First-principles data

Ti2AlN [No. 194], tantalum dopant on a titanium site (Ta_Ti) / optB86b-vdW on r2SCAN geometries (remark: not checked against measurements) / defect formation energy of dissolved Ta, chemical potentials fixed by bulk Ta and bulk Ti 0.91 eV
interstitial H in amorphous In-Ga-Sn oxide (In:Ga:Sn = 4:1:1), mean over samples / HSE06 (relaxed in HSE06) (remark: a learned potential made the glass; the activation energy is too high, to judge by measurements on In-Ga-Zn oxides) / long-range diffusion barrier relative to the most stable site, q = +1 1.42 eV
Ni3Si [No. 221], dissolved Mg, rich limits from the elemental reference phases or the onset of spontaneous vacancy formation, neglecting secondary compound phases / PBEsol on r2SCAN geometries (remark: the same calculation in r2SCAN missed its lab check; this route is in doubt) / Ni-rich equilibrium activation enthalpy of diffusion via V_Ni, with its most stable site as the zero of energy 3.81 eV / equilibrium activation energy for diffusion by the Ni vacancy mechanism, relative to its most stable site (Si-rich limit) 1.97 eV
ZnTe (space group F-43m) doped with 2.8×10²⁰ cm⁻³ Cl occupying 1.56% of the Te sublattice, periodic doping, neutral charge state, lattice vectors held at pristine r2SCAN+rVV10 values, SOC off / LAK on r2SCAN geometries (remark: the same calculation in HSE06 missed its lab check) / Moss–Burstein shift from rigid-band filling of the pure host to the same electron concentration 0.435 eV / rigid-band electron optical effective mass of the undoped host at equal carrier density 0.234 mₑ / rigid-band unscreened plasma energy of the pristine host at equal electron density 1.28 eV
Ni2Al3 [P-3m1], Cr migration by the vacancy mechanism, on Ni's site, paired with a vacancy of Ni / r2SCAN (remark: this method missed its lab check; an upper bound) / diffusion activation energy at constant vacancy concentration 2.33 eV
SiCl3CH3_ad → CH3_ad + SiCl3_ad on NiSi(010) (Ni/Si-term., b < a < c) / RPBE//rev-vdW-DF2 (remark: not checked against measurements) / reaction energy for separately adsorbed reactants and products -0.47 eV
OsAl [Pm-3m], Cu on Al's site, rich limits set by the pure elements or spontaneous vacancies, ignoring other compounds / RPBE on r2SCAN geometries (remark: not checked against measurements) / defect formation energy of dissolved Cu, Os-rich chemical potentials, bulk Cu reference 1.29 eV / defect formation energy of dissolved Cu, Al-rich chemical potentials, bulk Cu reference 2.02 eV
tetragonal SrTiO3 [I4/mcm], Os on Ti's site, net spin 3 μB at charge +1 and 2 μB at charge 0 / DD-r2SCAN (remark: depends on the cell's size; may include a distortion of the host itself; such values missed their lab check) / emission linewidth at 0 K for hole capture by the 0 charge state 0.54 eV
Ti(0001) (clean surface), C atom (in C2H5S; bonded to 2 H, C and S) of reacted EtSH (split into C2H5S (on Ti) and H (on Ti)), coverage 0.84 × 10¹⁴ cm⁻² / r2SCAN ΔSCF on r2SCAN+rVV10 geometries (remark: its lab check passed, but had no case like this; other products may be lower) / C 1s BE (vs. EF, one-point calibration to experiment) 285.03 eV
amorphous gallium-zinc oxide (2:1 Ga:Zn), O atom (bonded to 3 Ga; 3.17 Å from the defect) at interstitial H (charge -1; as a hydroxyl; nearest metals Ga at 2.4 Å, Zn at 2.4 Å, Zn at 2.5 Å, Ga at 3.0 Å and Ga at 3.4 Å) / r2SCAN (remark: not checked against measurements; a learned potential made the glass; metals trap two of the electrons; includes a lasting rearrangement of the glass; without the cell's charged background, about 0.2 eV higher per unit of positive charge; with the core hole its sign may differ) / initial-state oxygen 1s core-electron binding energy minus its mean value in the film without defects 0.59 eV / O 1s binding energy shift without final-state effects, relative to the same atom in the absence of the defect 0.29 eV
hydroxylated monoclinic ZrO2 (-111) facet with 4.5 μ-OH groups per nm², surface O atom (bonded to H and Zr, and to C of the adsorbate; 0.8 Å above the adsorbate-free surface's top heavy atom) beside intact adsorbed MeCHO, coverage 0.75 × 10¹⁴ cm⁻² / PBEsol ΔSCF on r2SCAN+rVV10 geometries (remark: its lab check passed, but had no case like this; a bond of the surface opens) / EB(O 1s) (adsorbate-free surface E_vac = 0, calibrated to one experimental line) 537.78 eV / O 1s core-level shift with respect to the substrate line 2.95 eV
gaseous SbH2(OtBu), name: (tert-butoxo)dihydridoantimony / binary-encounter-Bethe (BEB) theory on Hartree-Fock orbitals with an ωB97M-V threshold (remark: not checked against measurements) / total electron-impact ionization cross section at 10 eV 0.125 Å² / total electron-impact ionization cross section at 12 eV 0.656 Å² / total electron-impact ionization cross section at 15 eV 2.19 Å² / total electron-impact ionization cross section at 20 eV 5.93 Å² / total electron-impact ionization cross section at 30 eV 11.4 Å² / total electron-impact ionization cross section at 50 eV 15.9 Å²